Simulation summary

We ran GGA-PBEsol on the (010) Cu₃Al surface (P2₁/m, monoclinic) (4.0 Å film) and found that its work function is 4.51 eV.
We ran r²SCAN on the (110) B2 TaW surface (11.5 Å film) and found that its work function is 4.84 eV.
When Sb(Te) in a sheet of tungsten ditelluride (under +1% of biaxial strain in its plane, 4.17% Sb) is calculated with GGA-PBEsol (remark: doubtful), the work function is 4.80 eV.
When the (100) Mn₂RuPtP₂ surface (Pmn2₁, orthorhombic) (7.3 Å film) is calculated with GGA-PBEsol, the work function is 4.88 eV.
When the (112̄0) VTaC₂ surface (R3̄m, rhombohedral) (7.7 Å film) is calculated with r²SCAN, the work function is 4.02 eV.
When the (010) MnP-type palladium monogermanide surface (5.4 Å film) is calculated with GGA-PBEsol, the work function is 4.50 eV.
When the (010) ordered Hf₀.₅Zr₀.₅In surface (P2₁/m, monoclinic) (4.1 Å film) is calculated with GGA-PBEsol, the work function is 4.09 eV.
We ran GGA-PBE on an atomically thin sheet of iron(II) iodide (under +0.5% of biaxial strain in its plane) (remark: not the ground state) and found that its work function is 5.02 eV.